DFT results

According to HSE06, ordered Sr0.5Ca0.5O (P4/mmm) has a calculated bandgap of 4.94 eV.
At the r²SCAN level, the (2-1-10) surface of ordered Ge0.5Si0.5B19As19 (P1) (remark: may be polar) shows a surface formation energy of 1.69 J/m2.